the vapor-phase conversion of Co(CH$_{2}$CHCH$_{2}$)(CO)$_{3}$ and TiCl$_{4}$ into CoCl(CO)$_{3}$ and Ti(CH$_{2}$CHCH$_{2}$)Cl$_{3}$ by exchange of ligands was studied in ωB97M-V//ωB97X-D3(BJ) (remark: not checked against measurements), where its transition-state enthalpy at 298 K (relative to the separated reactants, triplet path, step 1 of 2) equals 86.3 kJ/mol.
Within ωB97M-V//ωB97X-D3(BJ), the gas-phase ligand exchange Sc(acac)3 + BH3 → ScH(acac)2 + BH2OC(CH3)(CHC(CH3)(O)) (acac: acetylacetonate) (remark: not checked against measurements) is found to have a transition-state enthalpy at 298 K (relative to the separated reactants, singlet path, step 2 of 2) of 93.8 kJ/mol.
Within ωB97M-V//ωB97X-D3(BJ), the gas-phase oxygen transfer Ir(EtCp)(CO) + N2O → IrO(EtCp)(CO) + N2 (remark: this method missed its lab check on activation energies; strong spin-orbit coupling is left out; a far lower saddle may exist) is found to have a transition-state enthalpy at 298 K (relative to the separated reactants, singlet path, step 2 of 2) of -25.1 kJ/mol.
Within r2SCAN-D4//ωB97X-D3(BJ), the gas-phase oxidative addition Ir(C$_{2}$H$_{4}$)(acac) + CH$_{4}$ → IrH(C$_{2}$H$_{4}$)(acac)(CH$_{3}$), acac = pentane-2,4-dionate (acac: acetylacetonate) (remark: the same calculation in ωB97M-V missed its lab check on activation energies) is found to have a transition-state enthalpy at 298 K (relative to the separated reactants, singlet path, step 2 of 2) of -85.6 kJ/mol.
Within PBE0-D3(BJ)//ωB97X-D3(BJ), the gas-phase ligand exchange WH(O)F3 + BH3 → WH2(O)F2 + BH2F (remark: not checked against measurements) is found to have a transition-state enthalpy at 298 K (relative to the separated reactants, singlet path, step 2 of 2) of -46.4 kJ/mol.
the gas-phase oxidative addition of SiHCl$_{3}$ to NiCl$_{2}$ to form NiH(SiCl$_{3}$)Cl$_{2}$ was studied in r2SCAN-D4//ωB97X-D3(BJ) (remark: the same calculation in ωB97M-V missed its lab check on activation energies; the saddle lies below the product; part of the path wasn't followed, so the barrier may be higher; a far lower saddle may exist), where its transition-state enthalpy at 298 K (relative to the separated reactants, triplet path) equals 161.6 kJ/mol.
Within CCSD(T)//ωB97X-D3(BJ), the gas-phase ligand exchange WOF4 + SiCl4 → WOClF3 + SiCl3F (remark: not checked against measurements; part of the path wasn't followed, so the barrier may be higher; its basis overbinds saddles with such heavy atoms, so the barrier is probably too low) is found to have a transition-state enthalpy at 298 K (relative to the separated reactants, singlet path) of 71.7 kJ/mol.
the gas-phase protolysis ScCp3 + N2H4 → Sc(NH2NH)Cp2 + CpH was studied in PW6B95-D3(BJ)//ωB97X-D3(BJ) (remark: the same calculation in ωB97M-V missed its lab check on activation energies), where its transition-state enthalpy at 298 K (relative to the separated reactants, singlet path, step 1 of 2) equals 8.5 kJ/mol.